{"formula": "Hf2Ti2AsSb", "sg": "I4mm", "xc": "PBEsol", "V/N [Å3/atom]": 18.2}
{"formula": "rhombohedral BaBiO3", "sg": "R-3", "case": "+2.25% biaxial strain in the (11-20) plane", "xc": "HSE06", "average in-plane stress (tensile positive) [GPa]": 3.455}
{"formula": "MgHg4S4Se", "sg": "R3m", "xc": "HSE06", "calculated energy gap [eV]": 0.76}
{"formula": "Al2In2NP3", "sg": "Cm", "xc": "PBEsol", "V/N [Å3/atom]": 19.8}
{"formula": "CdZnHg2SeTe3", "sg": "Cm", "xc": "r2SCAN", "electron effective mass [m₀]": 0.03}
{"formula": "InGa2Al2P5", "sg": "I-4m2", "case": "fixed InGa2Al2As5 cell", "xc": "HSE06", "calculated energy gap [eV]": 1.81}
{"formula": "InGa2AlAs4", "sg": "P-42m", "xc": "LDA", "calculated energy gap [eV]": 0.26}
{"formula": "BaB2C2", "sg": "I4/mcm", "xc": "HSE06", "calculated E_g^dir [eV]": 0.895}
{"formula": "Ca2PF", "sg": "Pmmn", "xc": "r2SCANh", "calculated energy gap [eV]": 1.98}
{"formula": "Ga3AlP2As2", "sg": "Fmm2", "case": "strained +1.8% in shear between [010] and [001]", "xc": "r2SCAN", "mean nearest-neighbour distance [Å]": 2.389, "shortest Ga–neighbor distance in the first coordination shell [Å]": 2.372, "longest Ga–X distance (X = first-shell neighbor) [Å]": 2.447}
{"formula": "In3As2Sb", "sg": "Cmc2_1", "xc": "PBEsol", "Hill shear modulus [GPa]": 23.27, "E_Hill [GPa]": 60.49, "Poisson's ratio (Hill)": 0.300, "H_V (empirical estimate) [GPa]": 3.514, "v_L (polycrystal) [km/s]": 3.798, "transverse wave speed c_T in a polycrystalline solid [km/s]": 2.032}
{"formula": "Ag2SiS3", "sg": "Cc", "xc": "HISS", "remark": "doubtful", "hole effective mass (harmonic mean over directions) [m₀]": 1.589}